We ran HSE06@PBE on tetragonal Zn4GeSi3N8 (space group P-4) and found that its calculated band gap is 4.6 eV.
We ran HSEsol on a sheet of GeSb2Se2Te2 (+3.6% biaxial strain in its plane) and found that its calculated band gap is 0.4 eV.
We ran PBE on orthorhombic intermetallic IrCo5 (space group Amm2) and found that its length of lattice vector a is 4.097 Å, its b-axis length is 2.577 Å, its lattice parameter c is 13.16 Å, its D_calc is 11.64 g/cm^3, its avg. NN distance rNN is 2.488 Å and its smallest first-neighbour distance of cobalt is 2.451 Å.
When monoclinic Sn3GeSi2N8 (space group Pm) ((010) in-plane biaxial strain of +0.75%) is calculated with PBEsol, the d_max from N to its first coordination shell is 2.036 Å and the out-of-plane strain normal to (010) is -0.316 %.